Calculations on cubic GaMn₂Hf₃N (space group Fd-3m, no. 227) with GGA-PBEsol (remark: the magnetic order is undecided) yield a net spin moment of 0.36 Bohr magnetons per atom.
Calculations on monoclinic ScNiCaO₄ (space group P2₁/c, no. 14) with r2SCAN+U yield an E_f of -2.68 eV atom⁻¹.
With r2SCAN meta-GGA, we obtain for tetragonal MnTa₂Mg (space group P4/nmm, no. 129) (remark: the magnetic order is undecided) a net spin moment of 0.01 Bohr magnetons per atom.
Calculations on triclinic Fe₄AgF₁₄ (space group P-1, no. 2) with r2SCAN+U yield a calculated direct gap E_g^dir of 1.60 eV.
With r2SCAN+rVV10, we obtain for Sn2MoTe5 (space group P312) an average volume per atom of 30.4 Å³ per atom.
Calculations on hexagonal GaIn₂Fe₃O₉ (11-20) (space group P6₃/mcm, no. 193) with r2SCAN+U yield an E_surf of 1.31 J/m^2.
With r2SCAN+U+rVV10, we obtain for MoF4 (space group R-3) a calculated direct gap E_g^dir of 2.26 eV.
With r2SCAN meta-GGA, we obtain for orthorhombic TaZrN₃ (space group C222₁, no. 20) an E_f of -1.53 eV atom⁻¹.
With r2SCAN meta-GGA, we obtain for orthorhombic Li₂GeIrO₆ (space group Pnn2, no. 34) a calculated direct gap E_g^dir of 0.76 eV.
Calculations on triclinic AuZnF₃ (space group P-1, no. 2) with r2SCAN meta-GGA yield an E_f of -1.82 eV atom⁻¹.
With r2SCAN meta-GGA, we obtain for Sr3WCr2MnCu2 (space group P-3m1) (no spin) an average volume per atom of 24.7 Å³ per atom.
Calculations on rhombohedral Mg₂Y₂O₅ (space group R-3m, no. 166) with r2SCAN meta-GGA yield a calculated band gap of 4.19 eV.
Calculations on orthorhombic RuInSrO₅ (space group P2₁2₁2₁, no. 19) with r2SCAN meta-GGA yield a density of 6.27 g/cc and a cohesive energy (E_coh) of 4.99 eV atom⁻¹.
Calculations on hexagonal Ti₂S (space group P-62m, no. 189) with r2SCAN meta-GGA (remark: the magnetic order is undecided) yield a net spin moment of 0.08 Bohr magnetons per atom.
With r2SCAN meta-GGA, we obtain for tetragonal Ta₁₂O₁₁ (space group I4/mmm, no. 139) an average volume per atom of 12.8 Å³ per atom.
Calculations on BaPd2S4 (space group P21/m) with r2SCAN meta-GGA yield a net spin moment of 0.00 Bohr magnetons per atom.
Calculations on ThGeO4 (space group I41/a) with r2SCAN meta-GGA yield an E_f of -3.01 eV atom⁻¹.
Calculations on tetragonal Zn₂Ru₄Mn₂Mo₂TiSb (space group I4/mmm, no. 139) with r2SCAN meta-GGA yield an E_f of -0.16 eV atom⁻¹.
Calculations on monoclinic Y₂O₃ (gap: HSE06, wavelength: 420, thickness: 500) with an independent-particle absorption spectrum (r2SCAN, shifted to HSE06's gap) yield a calculated optical absorption edge minus bandgap of 0.35 eV, a refractive index at a wavelength of 420 nm of 2.01 and a Δn(420 nm) of 0.044. In experiments on it, the refractive index is 1.97 (B, at 589 nm).
Calculations on Al3Sn2F17 (space group C2/m) with r2SCAN meta-GGA yield a net spin moment of 0.00 Bohr magnetons per atom.
Calculations on NiAs-type CoSe (space group P6₃/mmc, no. 194) with r2SCAN meta-GGA yield a net spin moment of 0.70 Bohr magnetons per atom.
With HSE06 with spin-orbit coupling, we obtain for orthorhombic SnGe (space group Pnnm, no. 58) an energy gap E_g from HSE06 with spin-orbit interaction of 0.00 eV and an E_inv (HSE06, negative for inverted bands) of -0.29 eV.
Calculations on tetragonal YO₂ (space group I4/mmm, no. 139) with r2SCAN meta-GGA yield a μ_0M_s of 0.00 T and an absolute DOS spin polarization at E_F of 0.00 %.
With r2SCAN+rVV10, we obtain for triclinic Te₂SO₃ (space group P1, no. 1) an E_f of -0.85 eV atom⁻¹.
With r2SCAN meta-GGA, we obtain for monoclinic Ga₃LuO₆ (space group C2/c, no. 15) a calculated direct gap E_g^dir of 3.52 eV.
Calculations on tetragonal FeNb₂ (1 0 3) (space group I4/mmm, no. 139) with r2SCAN meta-GGA yield a workfunction of 4.33 eV.
Calculations on tetragonal Ba₂GeSiP₄ (space group P4₁2₁2, no. 92) with r2SCAN meta-GGA yield an E_f of -0.82 eV atom⁻¹.
Calculations on monoclinic NbGdSiN₄ (space group P2₁/c, no. 14) with r2SCAN+rVV10 yield an E_f of -1.35 eV atom⁻¹.
Calculations on rhombohedral ZrMnO₃ (space group R3c, no. 161) (start: HSE06) with spin-polarised G₀W₀@HSE06 yield an E(lowest unoccupied d) − E_CBM (G₀W₀/HSE06) of 0.23 eV.
With r2SCAN meta-GGA, we obtain for the (010) surface of GeWO4 (space group Pnna) (remark: may be polar) an E_surf of 1.48 J/m^2.
Calculations on tetragonal CoFeMn₂ (space group P4/mmm, no. 123) with r2SCAN meta-GGA yield a net spin moment of 0.73 Bohr magnetons per atom.
Calculations on TiVS2 (space group P63/mmc) with r2SCAN meta-GGA yield a site magnetic moment (max.) of 2.06 μ_B, a μ_0M_s of 0.00 T, an absolute DOS spin polarization at E_F of 0.00 % and an energy gain of the FM state over the most stable alternative spin configuration of -315 meV per magnetic atom.